Calculated properties

When orthorhombic Ca₂SiO₄(100)/trigonal SiO₂(01-11) is calculated with r2SCAN+rVV10 with HSE06 band edges, the valence band step from the substrate to the film is 1.51 eV and the conduction band step from the substrate to the film is -0.425 eV.
We ran r2SCAN+rVV10 with HSE06 band edges on HfO₂(010) [Pbca]/orthorhombic Ca₂Al₂O₅(010) and found that its valence band step from the substrate to the film is -0.0941 eV and its conduction band step from the substrate to the film is 0.627 eV.
When tetragonal ZnF₂(101)/tetragonal Bi₂O₂Te(112) is calculated with r2SCAN+rVV10 with HSE06 band edges, the valence band step from the substrate to the film is -4.44 eV and the conduction band step from the substrate to the film is 1.51 eV.
When cubic K₃OI(100)/cubic LiCl(100) is calculated with r2SCAN+rVV10 with HSE06 band edges, the valence band step from the substrate to the film is 1.83 eV and the conduction band step from the substrate to the film is -3.71 eV.
When rhombohedral Sr₂NI(0001)/monoclinic In₂Ge₂O₇(110) is calculated with r2SCAN+rVV10 with HSE06 band edges, the valence band step from the substrate to the film is 1.77 eV and the conduction band step from the substrate to the film is 0.695 eV.
When trigonal CaMg₂As₂(0001)/cubic Cs₂PbCl₆(111) is calculated with r2SCAN+rVV10 with HSE06 band edges, the valence band step from the substrate to the film is 1.54 eV and the conduction band step from the substrate to the film is 0.956 eV.
When orthorhombic CaNb₂O₄(100)/tetragonal CuGaSe₂(101) is calculated with r2SCAN+rVV10 with HSE06 band edges, the valence band step from the substrate to the film is 0.534 eV and the conduction band step from the substrate to the film is 1.26 eV.
When tetragonal Ba₂ZrO₄(001)/cubic CdSe(110) is calculated with r2SCAN+rVV10 with HSE06 band edges, the valence band step from the substrate to the film is -0.668 eV and the conduction band step from the substrate to the film is 2.55 eV.